Calculated properties

ordered In0.6Ga0.4P0.2Sb0.8 (R3m), (11-20) face, 4.4 Å film by r²SCAN → IP 5.20 eV
Ga6NP5 (P3m1), neutral V_{Ga} center (site 6 of 6), 48-atom cell, from the pure elements by PBEsol+D3 (remark: doubtful: it includes the strain energy of another functional's geometry) → formation enthalpy 3.88 eV